monoclinic SnAgCl₆ (#12) by r2SCAN+rVV10 shifted to the HSE06 gap -> zero-frequency electronic refractive index 2.17, ε_∞ 4.69, refractive index n (λ = 589 nm) 2.14, birefringence in the long-wavelength limit 0.505, 589 nm birefringence 0.705, threshold energy for direct absorption of 1 per micrometer 1.68 eV